First-principles data

When Cl substituting for Co at the coincidence interface of B20 CoSi(001) with Ti-terminated TiN(111) (substituting for Co 0.3 Å from the interface plane, one solute atom per 1.15 nm², matched at 6:15 surface cells, rotated by 0°, TiN strained by 1.5% and -2.4%) is calculated with DFT (r2SCAN) (remark: not checked against measurements; an idealized interface, with no sites tried inside the TiN; the host has moments that may be an artifact; the interface was relaxed in a higher electronic state; the solute relaxes over 1 Å off that site), the energy of the segregated solute minus that of the solute on a substitutional site in bulk CoSi is -3.77 eV.